Computed values

Li2Ag2SeTe (P-6m2) by DFT (PBEsol) (remark: without LO-TO splitting) -> highest optical phonon frequency at Γ 301 cm^-1